First-principles data

Within r2SCAN molecular dynamics, one impact of a neutral 75 eV Ar atom on bare Ru(0001) (incident along the normal, aimed at a point 0.1 Å from the middle of the widest gap between the top atoms, on a line that passes 1.46 Å from Ru at the top and 1.58 Å from Ru at the top, slab at 0 K, depths below the host's highest atom, negative above it) (remark: one trajectory, not a mean) is found to have a projectile depth at 22.5 fs of 0.01 Å, a projectile depth at 27.3 fs of 0.65 Å, a projectile depth at 30.5 fs of 0.91 Å, a projectile depth at 40 fs of 0.54 Å, a projectile depth at 62.2 fs of -0.78 Å and a projectile depth at 92.5 fs of -2.72 Å.
the gas-phase oxidative addition Rh(acac)(cod) + CH3CH2I → Rh(C2H5)(acac)(cod)I (acac: acetylacetonate, cod: 1,5-cyclooctadiene) was studied in PW6B95-D3(BJ)//ωB97X-D3(BJ) (remark: the same calculation in ωB97M-V missed its lab check on transition metals' reaction enthalpies), where its ΔrH(298 K) equals 5.3 kJ/mol.
A Zr-for-Si substitution complexed with a Zr-for-Si substitution (ZrSi–ZrSi) in quartz (O2Si) (P3_221) (charge +1, spin 1/2, about C1 symmetry, nucleus: Si with 4 O at 1.61 Å, 4.24 Å from the atom with the most spin) was studied in DD-PBE0 on HSE06 geometries, where its net unpaired spin inside the atomic Voronoi polyhedron equals 0.000 electrons.
Within RPBE, ZnSe (F-43m) is found to have a lattice constant a of 5.811 Å. In experiments on it, a = 5.67 Å (zincblende, 300 K).
an atom of tin in place of silicon at the coincidence boundary between the Si-terminated (111) face of CoSi2 and (0001)-oriented β-Si3N4 (substituting for Si 2.3 Å from the interface plane, one solute atom per 0.49 nm², matched at 4:1 surface cells, rotated by 0°, Si3N4 strained by -1.2% and -1.2%) was studied in DFT (r2SCAN) (remark: not checked against measurements; an idealized interface, with no sites tried inside the Si3N4; depends on the coverage, as the cell is narrow), where its segregation energy relative to a substitutional site in bulk CoSi2 (negative = favorable segregation) equals 0.05 eV.
Decohesion at a (001) layer of niobium atoms substituting for molybdenum in MoSi2 (I4/mmm) (C11b structure, 2.44 Nb per nm² or 1 per 4 primitive cells of the plane, neutral cell, cut between atomic planes 1.33 Å apart, with Si outermost on both sides, with Nb in the crystal before cleaving) was studied in DFT (r2SCAN), where its Nb Bader charge equals 0.74 e, its closest Nb-Si contact equals 2.63 Å and its expansion perpendicular to the sheet equals 0.05 Å.
Within PBEsol on HSE06 geometries, a Zn-for-Ga substitution complexed with a Li-for-Ga substitution (ZnGa–LiGa) in hexagonal GaN (charge -1, spin 1, about Cs symmetry, nucleus: Ga with 4 N at 1.90 to 1.95 Å, 1.95 Å from the atom with the most spin, mean of 2 alike) (remark: the isotropic part lacks core polarization) is found to have an isotropic hf interaction constant a of ⁶⁹Ga of -36.0 MHz and an axial hyperfine coupling constant b of ⁶⁹Ga (with A∥ = a + 2b) of 0.98 MHz.
The etch step *Pd + *Cl → PdCl(g) (the Pd is an adatom, and takes Cl from the terrace) on Pd(111) whose terrace holds 1.0 Cl atoms per nm² (1.05 nm² cell) was studied in r2SCAN+rVV10 (remark: r2SCAN+rVV10's magnetism here may be an artefact; the saddle may be that of another motion), where its interatomic Pd-Cl distance in the activated complex (bond made by the reaction) equals 3.34 Å, its Pd-Cl interatomic distance at the saddle point, shorter of two bonds the reaction breaks equals 2.47 Å, its Pd–Cl distance at the saddle point, longer of two bonds broken by the reaction equals 2.47 Å and its lower bound on the barrier's imaginary frequency along the reaction coordinate at the transition state equals 37 1/cm.
H at an interstitial site in amorphous In-Sn oxide (In:Sn = 1:1 at. ratio) (mean over sites) was studied in HSE06 + transition-state theory with r2SCAN prefactors (remark: a learned potential made the glass; not checked against measurements), where its base-10 logarithm of the transition-state-theory rate (per second) of the lowest-barrier proton migration step to another O, q = +1, 100 °C equals 3.6, its base-10 logarithm of the transition-state-theory rate (per second) of the lowest-barrier proton migration step to another O, q = +1, 250 °C equals 6.3 and its base-10 logarithm of the transition-state-theory rate (per second) of the lowest-barrier proton migration step to another O, q = +1, 400 °C equals 7.9.
an unsupported (101) nanosheet comprising 8 cationic layers of orthorhombic Pca21-Hf0.5Zr0.5O2 (polar axis c, Hf and Zr in alternate planes, with 1 × (O replaced by 2 Cl) on each face per 37 Å² cell) was studied in LDA on r2SCAN+rVV10 geometries (remark: not checked against measurements; it may have no barrier to the lower form; only metastable), where its ΔE_vac (P+ surface minus P− surface) equals -1.62 eV.
Within DFT (r2SCAN), interstitial H in amorphous In-Sn-Zn oxide (In:Sn:Zn = 4:1:1) (mean over O sites bonded to 4 In) (remark: a learned potential made the glass; not checked against measurements) is found to have a site energy relative to the O-site mean in charge state +1 of 0.10 eV.
C on Ga's site in Ga3AlP4 (P-43m) (an ordered alloy, with the pure elements as reservoirs) was studied in r2SCAN with HSE06 band edges (remark: not checked against measurements), where its E_form (EF at midgap) equals 4.70 eV and its preferred defect charge q with the electron chemical potential at mid-gap equals 1 e.
Within LAK on r2SCAN geometries, an O atom (bonded to 3 In and 1 Ga at 1.90 to 2.41 Å) in amorphous 2:3:1 indium-gallium-zinc oxide (defect-free, quenched sample 5) (remark: such values missed their lab check; a learned potential made the glass) is found to have a ¹⁷O quadrupolar coupling constant C_Q of -2.76 MHz.
Within r2SCAN on HSE06 geometries, a Li-for-Ga substitution complexed with a F-for-O substitution (LiGa–FO) in monoclinic Ga2O3 (charge +2, spin 3/2, on the Ga site with 4 O at a mean 1.84 Å and the O site with 4 Ga at a mean 2.01 Å, about Cs symmetry, nucleus: Ga with 6 O at 1.93 to 2.06 Å, 4.4 Å from the atom with the most spin, mean of 2 alike) (remark: the ground state is unsure; the sign means little, as η is near 1) is found to have a ⁶⁹Ga quadrupole coupling constant of 10.1 MHz.
Within r2SCAN with half a core hole, an O atom (of a hydroxyl; neighbours Zn at 2.00 Å (which has 4 O), Zn at 2.04 Å (4 O), In at 2.46 Å (6 O); H at 0.995 Å; 1.0 Å from the defect) at interstitial H (charge +1; as a hydroxyl; nearest metals Zn at 2.5 Å, Zn at 2.5 Å, Zn at 2.6 Å, In at 2.7 Å and In at 3.2 Å) in amorphous 2:1:3 indium-gallium-zinc oxide (remark: such values missed their lab check; a learned potential made the glass; includes a lasting rearrangement of the glass) is found to have a chemical shift of the O K absorption edge onset vs. the same atom with the defect absent of 1.97 eV and an O K-edge XAS centroid shift vs. the same atom in the defect-free structure of 1.61 eV.
SiCl adsorbed on Si-terminated tetragonal WSi2(112) precovered with 12.1 O per nm² (1.24 nm² cell) was studied in rev-vdW-DF2 (remark: the surface itself rearranges; the layer rearranges into a higher form than its reference, and a lower one may exist; an adsorbed state may be short-lived; may include a further rebuilding of the surface), where its d_min(Si_ads-Si_surf) equals 2.35 Å, its shortest Si–W bond length between adsorbate and surface equals 2.63 Å and its Si-Cl bond length of the adsorbed species equals 2.13 Å.